Simulation summary

With r2SCAN meta-GGA, we obtain for orthorhombic ordered Cd0.25Zn0.75Se (#38) a hole mass (harmonic mean over directions) of 0.273 m_e.

Calculations on a nanosheet of Sn3Se4S2 (+1% uniaxial strain in its plane, at right angles to a shortest lattice vector) with r2SCAN meta-GGA yield a hole mass (harmonic mean over directions) of 0.450 m_e, an energy relative to the unstrained cell of 0.810 meV/atom and a uniaxial stress, positive in tension of 0.646 N/m.

With PBEsol+D3(BJ), we obtain for tetragonal ordered NaPbCl1.5I1.5 (#115) (at 2 GPa) a hole mass (harmonic mean over directions) of 0.510 m_e.

Calculations on a nanosheet of PbSeO3 (+1.5% biaxial strain in its plane) with WC yield a hole mass (harmonic mean over directions) of 2.343 m_e.